Calculated properties

tetragonal PbHgF4 (space group No. 140); DFT-r2SCAN; E_f -2.09 eV per atom
YbHf2Ta3Ge3 (space group P4/nmm); DFT-r2SCAN; E_f -0.59 eV per atom
orthorhombic Li2VCl4 (space group No. 65); DFT-PBE; E_f -1.58 eV per atom
hexagonal Cs6AuSbTe (space group No. 174); r²SCAN+rVV10; E_f -0.72 eV per atom
monoclinic GeSbAsTe (space group No. 6); vdW-DF3-opt2; E_f -0.03 eV per atom
triclinic MgBe3V8O24 (space group No. 1); DFT-r2SCAN; E_f -2.59 eV per atom
rhombohedral Ti3Ni2Be7 (space group No. 166); DFT-r2SCAN; E_f -0.29 eV per atom
Pb2FeOsO6 (space group I4/m); r²SCAN+U; E_f -1.38 eV per atom
cubic BeF2 (space group No. 199); DFT-r2SCAN; E_f -3.43 eV per atom [expt.: BeF2 (quartz type, P3121): formation enthalpy = -1026.8 kJ/mol, or -3.5474 eV/atom (298 K)]
hexagonal Gd4CH2Se3 (space group No. 194); DFT-PBE; E_f -1.30 eV per atom
orthorhombic Ir2SiB (space group No. 62); DFT-r2SCAN; E_f -0.32 eV per atom
alpha-NaVO3; DFT-PBE; E_f -2.33 eV per atom [expt.: formation enthalpy = -1151 kJ/mol, or -2.3868 eV/atom (298 K)]
CsCoCrCl6 (space group F-43m); r²SCAN+U; E_f -1.36 eV per atom
Mn6FeAlSi2 (space group Cmcm); DFT-r2SCAN; E_f -0.20 eV per atom
rhombohedral MgCdO2 (space group No. 166); r²SCANh; E_f -2.06 eV per atom
orthorhombic Li2GeO3 (space group No. 39); DFT-r2SCAN; E_f -2.10 eV per atom